Calculated properties

r²SCAN with HSE06 band edges run on Ga/3C-SiC (110) Schottky junction (remark: this method failed its lab check) finished: electron barrier = 0.73 eV, hole barrier = 1.49 eV
r²SCAN+rVV10 with HSE06 band edges run on Cmcm SrSn (010)/I4/mmm Sr2TiO4 (110) interface (remark: this method failed a lab check: a barrier's change between two metals on one substrate) finished: electron barrier = -0.02 eV, hole barrier = 3.55 eV
r²SCAN with HSE06 band edges run on Mg2La/β-Ga2O3 (001) Schottky junction (remark: this method failed its lab check) finished: electron barrier = -0.13 eV, hole barrier = 4.32 eV
r²SCAN+rVV10 with HSE06 band edges run on Pm-3m YZn (110)/R-3m Sr2NBr (10-14) interface (remark: this method failed a lab check: a barrier's change between two metals on one substrate) finished: electron barrier = 0.96 eV, hole barrier = 1.92 eV
r²SCAN with HSE06 band edges run on Sc3Si5/BeTe (001) Schottky junction (remark: this method failed a lab check: a barrier's change between two contacts on one III–V crystal; this method failed a lab check: a barrier's change between two nitrides or other such compounds on Si or Ge) finished: electron barrier = 2.03 eV, hole barrier = 0.38 eV
r²SCAN with hybrid band edges run on a-ZrO1.45N0.36 on top of monolayer WSe2 (remark: a learned potential made the glass; this method failed its lab check) finished: electron barrier = 0.966 eV, hole barrier = 1.41 eV
r²SCAN+rVV10 with HSE06 band edges run on monolayer WSe2 on NbC(100) (remark: this method failed a lab check: a barrier's change between two contacts, against spectra) finished: electron barrier = 0.361 eV, hole barrier = 1.389 eV
HSE06 hybrid DFT run on W in place of Ti at the interface of C54-TiSi2(311) on Si(111), 1.3×10¹⁴ per cm² (remark: a nearly equal site gives another shift; an idealized interface; the same calculation in r2SCAN failed its lab check) finished: electron barrier = 0.38 eV, hole barrier = 0.77 eV
r²SCAN+rVV10 with HSE06 band edges run on monolayer MoSe2 on NbN(100) (remark: this method failed a lab check: a barrier's change between two contacts, against spectra) finished: electron barrier = 0.34 eV, hole barrier = 1.465 eV
r²SCAN+rVV10 with HSE06 band edges run on P42/mnm V8N (100)/C2/m Ga2O3 (100) interface (remark: this method failed a lab check: a barrier's change between two metals on one substrate) finished: electron barrier = 0.26 eV, hole barrier = 3.91 eV
r²SCAN with HSE06 band edges run on NbCr2/Ga2AsSb (001) Schottky junction (remark: this method failed its lab check) finished: electron barrier = 0.20 eV, hole barrier = 0.21 eV
r²SCAN+rVV10 with HSE06 band edges run on Fddd TiSi2(111) on F-43m AgI(110) (remark: this method failed a lab check: a barrier's change between two metals on one substrate) finished: electron barrier = 0.93 eV, hole barrier = 1.35 eV
HSE06 hybrid DFT run on Mo substituting for Ti at the C54-TiSi2(111)/Si(001) interface, 1.12×10¹⁴/cm² (remark: an idealized interface; the same calculation in r2SCAN failed its lab check) finished: electron barrier = 0.46 eV, hole barrier = 0.69 eV
r²SCAN+rVV10 with HSE06 band edges run on P6/mmm SrPd5 (11-21)/R-3 MgPdF6 (01-12) interface (remark: this method failed a lab check: a barrier's change between two metals on one substrate) finished: electron barrier = 0.62 eV, hole barrier = 3.62 eV
r²SCAN+rVV10 with HSE06 band edges run on interface between Rh (001) and rock salt-type LiF (110) finished: electron barrier = 6.18 eV
r²SCAN with HSE06 band edges run on LaPd5 on 6H-SiC(0001) (remark: this method failed its lab check) finished: electron barrier = 1.32 eV, hole barrier = 1.59 eV